BeGa2Te2 [Ibam] / r²SCAN+rVV10 / heat of formation: -0.01 eV/atom
ZrCr$_2$GeTe$_6$ [#43] / r²SCAN+rVV10 / heat of formation: -0.49 eV/atom
SnMgTl$_2$Te$_4$ [#121] / r²SCAN+rVV10 / heat of formation: -0.51 eV/atom
NaFe5O8 [Cm] / r²SCAN+U / heat of formation: -1.70 eV/atom